Calculated properties

LuTl3O4 in P3m1 by HSE06+D3 → calculated electronic band gap 1.44 eV
HSBr in P2_1 by rev-vdW-DF2 → volume per atom 20.8 Å^3/atom
NiCoNaAs2 in I-4m2 by r²SCAN → largest local moment 1.38 μB, net magnetization 0.00 T, magnitude of the spin polarization at the Fermi level 0.0 %, ferromagnetic stabilization energy relative to the lowest competing magnetic order -3 meV per magnetic atom
Na2SrSe2 in P-3m1 by r2SCAN+rVV10 → ΔH_f -1.69 eV per atom
MgLi2Cl4 in I-42m by r2SCAN+rVV10 → magnetic moment 0.00 μB/atom
MgLi2GeSe4 in Pmn2_1 by PBE → volume per atom 24.9 Å^3/atom
TcMnBr6 in P312 by r2SCAN+U → ΔH_f -0.87 eV per atom
CrCs2O3 in Cmcm by r²SCAN → volume per atom 19.2 Å^3/atom
SmSbTe in P4/nmm by PBEsol → ΔH_f -1.20 eV per atom
Sn7Ni2Ce3 in Cmmm by r²SCAN (remark: the magnetic order is undecided) → largest local moment 1.05 μB, net magnetization 0.03 T, magnitude of the spin polarization at the Fermi level 14 %
SnIn2ZnSb4 in I-42m by r2SCAN+rVV10 → magnetic moment 0.00 μB/atom
NbTaCu6S8 in P-4m2 by HSE06 → ΔH_f -0.75 eV per atom
Ni2Sc3Te2 in P-3m1 by r²SCAN → volume per atom 21.1 Å^3/atom
InMnNa2 in F-43m by r2SCANh → largest local moment 4.68 μB, net magnetization 0.01 T, ferromagnetic stabilization energy relative to the lowest competing magnetic order -6 meV per magnetic atom
Tb2IrAl4Si2 in I4/mmm by PBE → ΔH_f -0.74 eV per atom
CrAgP2Se6 in P-31c by r2SCAN+rVV10 (remark: the magnetic order is undecided) → largest local moment 2.93 μB, net magnetization 0.15 T, ferromagnetic stabilization energy relative to the lowest competing magnetic order 0.0 meV per magnetic atom